Computed values

Calculations on BrCl3Nb (C2/m) with DD-RSH-CAM yield a theoretical width of the largest electronic gap close to EF of 2.910 eV and a theoretical energy gap between occupied and unoccupied states of 2.910 eV.
With r2SCAN, we obtain for ordered PbSn2S1.5Se1.5 (110) (P2/m) (d_slab = 7.2 Å) an EA of 4.3 eV.
With r2SCAN, we obtain for Sn_Al (site 2 of 5) in Al9NbTi2 (C2/m) (1 in every 27 substituted) a substitution energy of 0.6 eV.
Calculations on orthorhombic CoO3Yb (100) (d_slab = 10.8 Å) with HSE06 (remark: 4f levels left out) yield a theoretical minimum direct band gap of 2.827 eV.